First-principles data

Within HSE06 on r²SCAN+rVV10 geometries, RP-phase Sr$_{2}$TiO$_{4}$ with 4 Pb_Sr per 4 f.u. (stress-free P21/m cell, most stable atomic arrangement found) (remark: not checked against measurements) is found to have a calculated band gap of 3.51 eV.
wurtzite Ga$_{0.75}$Sc$_{0.25}$N alloyed with In at 16.7% of the cation sites (stress-free, single Ga$_{28}$Sc$_{12}$In$_{8}$N$_{48}$ special quasirandom structure, lowest-barrier path found without constraints for polarization reversal in 48 formula units) was studied in HSE06 on r²SCAN+rVV10 geometries, where its calculated band gap (at the transition state) equals 2.77 eV.
Within r2SCAN meta-GGA, wz-AlN with Ge and compensating vacancies on 6.25% and 2.08% of the cation lattice sites, respectively (no applied stress, one SQS realization with cell contents Al$_{44}$Ge$_{3}$N$_{48}$) (remark: the same calculation in HSE06 missed its lab check) is found to have a calculated band gap (counting any defect levels) of 3.15 eV.
tetragonal (P42/nmc) ZrO$_{2}$:Ni with Ni at a cation-site fraction of 3.12% and compensating V_O at an O-site fraction of 1.56% (no applied stress, one SQS realization with cell contents Zr$_{31}$NiO$_{63}$) was studied in HSE06 on r²SCAN+rVV10 geometries (remark: not checked against measurements), where its calculated band gap (counting any defect levels) equals 5.01 eV.
Within DFT-LDA, cubic (B1) AlN with 6.25% Be on the cation sublattice and 2.08% compensating vacancies on the N sublattice (no applied stress, one SQS realization with cell contents Al$_{45}$Be$_{3}$N$_{47}$) (remark: the same calculation in HSE06 missed its lab check) is found to have a calculated band gap (counting any defect levels) of 1.38 eV.
Within HSE06 hybrid DFT, polar orthorhombic (Pca21) ZrO2 with C on 6.25% of the cation sites (stress-free, one quasi-random Zr30C2O64 cell) (remark: not checked against measurements) is found to have a calculated band gap (counting any defect levels) of 5.33 eV.
Within DFT-LDA, rutile TiO2 with 1 Hf for Ti in 8 formula units ((110) film at +2% biaxial strain, space group Cm) (remark: not checked against measurements; for one orientation of the dopants; its symmetry isn't settled) is found to have a calculated band gap of 1.99 eV.
Within DFT-LDA, polar orthorhombic (Pca21) Hf0.5Zr0.5O2 with Ti on 6.25% of the cation sites ((111) film at +1% biaxial strain, one quasi-random Hf15Zr15Ti2O64 cell) (remark: not checked against measurements) is found to have a calculated band gap (counting any defect levels) of 3.01 eV.
Within r2SCAN meta-GGA, polar orthorhombic (Pca21) Hf0.5Zr0.5O2 with Sc on 6.25% of the cation sites and compensating vacancies on 1.56% of the O sites ((001) film at 0% biaxial strain, one quasi-random Hf15Zr15Sc2O63 cell) (remark: not checked against measurements) is found to have a calculated band gap (counting any defect levels) of 3.95 eV.
Within HSE06 on r²SCAN+rVV10 geometries, monoclinic (P21/c) HfO2 with Al on 12.5% of the cation sites and compensating vacancies on 3.12% of the O sites (stress-free, one quasi-random Hf28Al4O62 cell) (remark: not checked against measurements) is found to have a calculated band gap (counting any defect levels) of 5.55 eV.
Within DFT-LDA, Zn-Ti codoped zincblende GaN with 8.33% and 8.33% of the cations replaced, respectively (no applied stress, one SQS realization with cell contents Ga$_{40}$Zn$_{4}$Ti$_{4}$N$_{48}$) (remark: the same calculation in HSE06 missed its lab check) is found to have a calculated band gap (counting any defect levels) of 1.67 eV.
Within HSE06 on r²SCAN+rVV10 geometries, rutile TiO$_{2}$ codoped with 2 La_Ti and 2 F_O per 8 f.u. (minimum-energy configuration among those examined, symmetry P1, at zero applied stress) (remark: not checked against measurements; the rutile cell is partly reconstructed) is found to have a calculated band gap of 4.33 eV.
Within HSE06 on r²SCAN+rVV10 geometries, wurtzite AlN with Zn on 33.3% of the cation sites and V on 16.7% of the cation sites (stress-free, one quasi-random Al24Zn16V8N48 cell) (remark: this method missed its lab check) is found to have a calculated band gap (counting any defect levels) of 0.96 eV.
Within HSE06 on r²SCAN+rVV10 geometries, anatase-structured TiO$_{2}$–SnO$_{2}$ ordered as a (001) superlattice (sublayers of 3 and 1 cation planes, respectively, stress-free P$\bar{4}$m2 structure) (remark: not checked against measurements) is found to have a calculated band gap of 3.69 eV.
wurtzite AlN alloyed with Cr at 50% of the cation sites (no applied stress, one SQS realization with cell contents Al$_{24}$Cr$_{24}$N$_{48}$) was studied in r2SCAN meta-GGA (remark: the same calculation in HSE06 missed its lab check; an electronic state is unsure; a structure has almost no gap, so the k-mesh may be too coarse), where its calculated band gap (counting any defect levels) equals 0.00 eV.
Within r²SCAN+rVV10, monoclinic (P21/c) ZrO2 with Ca on 6.25% of the cation sites and compensating vacancies on 3.12% of the O sites (clamped to the polar phase's (001) plane at -2% biaxial strain, in its own lowest orientation, one quasi-random Zr30Ca2O62 cell) (remark: not checked against measurements; the monoclinic phase is strongly distorted) is found to have a calculated band gap (counting any defect levels) of 3.93 eV.